Relaxed structures from a DFT study of these cases:
- the reaction Sn* + F* + Hdmae(g) → Sn(dmae)* + HF(g) (dmae = 2-dimethylaminoethoxide) at a top Sn atom (originally bonded to 5 O and 1 F) on fluorinated rutile SnO2(110), with 9.3 F per nm²
- the reaction Sn(dmae)* + 3 F* → Sn vacancy + SnF3(dmae)(g) (dmae = 2-dimethylaminoethoxide) at a top Sn atom (originally bonded to 5 O and 1 F) on fluorinated rutile SnO2(110), with 9.3 F per nm²
- the reaction Sn* + 4 F* → Sn vacancy + SnF4(g) at a top Sn atom (originally bonded to 5 O and 1 F) on fluorinated rutile SnO2(110), with 9.3 F per nm²
- the reaction Sn* + 4 F* + Hdmae(g) → Sn vacancy + SnF3(dmae)(g) + HF(g) (dmae = 2-dimethylaminoethoxide) at a top Sn atom (originally bonded to 5 O and 1 F) on fluorinated rutile SnO2(110), with 9.3 F per nm²
- a top Sn atom (originally bonded to 5 O and 1 F) carrying 1 dmae (the surface has 1 F fewer; dmae = 2-dimethylaminoethoxide) on fluorinated rutile SnO2(110), with 9.3 F per nm²

They can include metastable forms and reference structures, such as a clean host or a free molecule. Learned potentials proposed many of the starting structures, and made any amorphous part.

A slab (C4F23H10NO85Sn48), relaxed in r2SCAN+rVV10 with the first 78 atoms held:
171
Lattice="11.7086 0 0 4.0184 10.9974 0 0 0 35" pbc="T T F"
F 2.622 1.834 6.001
F 5.241 3.667 6.001
F 7.865 5.499 6.001
F 10.487 7.33 6.001
F 13.108 9.16 6
F 4.019 10.996 6
F 7.162 0.92 6.77
F 9.783 2.751 6.77
F 12.404 4.586 6.769
F 3.317 6.419 6.77
F 5.939 8.251 6.77
F 8.559 10.085 6.769
Sn 11.705 0.003 7.896
Sn 2.618 1.837 7.897
Sn 5.239 3.67 7.898
Sn 7.86 5.502 7.898
Sn 10.481 7.336 7.897
Sn 13.102 9.168 7.897
O 9.626 0.187 8.003
O 4.697 1.655 8.011
O 12.247 2.02 8.004
O 7.318 3.487 8.01
O 3.159 3.853 8.006
O 9.939 5.321 8.011
O 5.781 5.686 8.006
O 12.56 7.154 8.012
O 8.402 7.519 8.005
O 3.473 8.987 8.01
O 11.023 9.352 8.005
O 6.094 10.82 8.011
Sn 5.851 0.004 8.1
Sn 8.472 1.837 8.101
Sn 11.093 3.67 8.098
Sn 13.714 5.503 8.1
Sn 4.627 7.336 8.1
Sn 7.248 9.169 8.099
O 7.161 0.921 9.353
O 9.782 2.755 9.352
O 12.402 4.587 9.352
O 3.316 6.42 9.352
O 5.937 8.254 9.352
O 8.558 10.087 9.352
O 11.704 0.006 9.982
O 2.617 1.838 9.983
O 5.239 3.671 9.983
O 7.86 5.503 9.983
O 10.481 7.336 9.983
O 13.102 9.17 9.983
Sn 1.308 0.92 11.277
Sn 3.929 2.753 11.277
Sn 6.55 4.586 11.278
Sn 9.171 6.419 11.278
Sn 11.792 8.252 11.277
Sn 14.413 10.085 11.277
O 9.217 0.772 11.363
Sn 7.162 0.921 11.416
O 5.106 1.071 11.364
O 11.839 2.604 11.364
Sn 9.783 2.753 11.415
O 7.727 2.903 11.363
O 2.751 4.437 11.364
Sn 12.404 4.586 11.414
O 10.348 4.736 11.364
O 5.373 6.27 11.362
Sn 3.317 6.42 11.415
O 12.969 6.569 11.362
O 7.994 8.103 11.363
Sn 5.938 8.252 11.415
O 3.882 8.402 11.363
O 10.614 9.936 11.362
Sn 8.559 10.085 11.415
O 6.503 10.235 11.362
O 11.706 0.004 12.594
O 2.618 1.837 12.595
O 5.239 3.671 12.595
O 7.86 5.504 12.595
O 10.482 7.336 12.595
O 13.102 9.169 12.594
O 7.161 0.917 13.463
O 9.785 2.751 13.46
O 12.409 4.586 13.463
O 3.319 6.418 13.465
O 5.938 8.25 13.465
O 8.56 10.082 13.463
Sn 11.708 0.003 14.626
Sn 2.618 1.836 14.628
Sn 5.24 3.669 14.627
Sn 7.862 5.503 14.628
Sn 10.482 7.334 14.629
Sn 13.103 9.166 14.625
O 9.651 0.152 14.712
O 4.674 1.687 14.707
O 12.271 1.986 14.708
O 7.296 3.52 14.705
O 3.185 3.818 14.714
O 9.916 5.352 14.7
O 5.806 5.651 14.715
O 12.537 7.184 14.705
O 8.426 7.485 14.712
O 3.451 9.019 14.708
O 11.047 9.316 14.712
O 6.072 10.852 14.701
Sn 5.849 0.001 14.775
Sn 8.473 1.836 14.765
Sn 11.096 3.672 14.769
Sn 13.716 5.502 14.779
Sn 4.628 7.335 14.779
Sn 7.248 9.168 14.776
O 7.159 0.93 16.083
O 9.777 2.761 16.077
O 12.401 4.585 16.09
O 3.317 6.419 16.09
O 5.941 8.253 16.091
O 8.552 10.093 16.089
O 0.013 -0.001 16.706
O 2.619 1.83 16.71
O 5.246 3.662 16.709
O 7.87 5.498 16.711
O 10.485 7.317 16.709
O 13.106 9.157 16.703
Sn 3.927 2.754 17.943
Sn 6.551 4.589 17.944
Sn 11.794 8.243 17.944
Sn 14.422 10.075 17.928
Sn 1.312 0.917 17.956
Sn 9.173 6.417 17.958
O 10.638 9.892 18.047
O 9.255 0.735 18.057
Sn 7.171 0.906 18.149
O 5.088 1.109 18.12
O 11.858 2.564 18.093
Sn 9.785 2.75 18.139
O 7.704 2.935 18.125
O 2.775 4.401 18.087
O 10.321 4.759 18.107
O 5.398 6.236 18.086
O 12.947 6.595 18.094
O 8.022 8.07 18.1
O 3.863 8.43 18.085
O 6.487 10.267 18.104
Sn 12.406 4.583 18.168
Sn 3.319 6.417 18.167
Sn 5.941 8.25 18.169
Sn 8.564 10.082 18.166
F 11.694 0.004 19.306
F 2.62 1.841 19.306
F 5.241 3.671 19.304
F 7.858 5.498 19.309
F 10.485 7.337 19.305
F 13.105 9.176 19.295
O 7.315 0.711 20.115
F 9.751 2.7 20.076
F 12.388 4.557 20.082
F 3.315 6.419 20.078
F 5.936 8.261 20.081
F 8.613 10.123 20.087
H 9.572 0.441 20.947
H 7.051 2.566 20.999
H 5.65 1.449 21.096
C 6.747 1.513 21.083
C 9.482 0.149 22.006
H 13.073 10.148 22.047
H 9.423 2.926 22.09
H 10.472 0.174 22.459
C 7.204 0.965 22.469
H 10.943 10.91 22.509
N 8.616 1.091 22.657
C 9.168 2.374 23.006
H 6.685 1.53 23.245
H 10.088 2.231 23.572
H 8.448 2.941 23.591
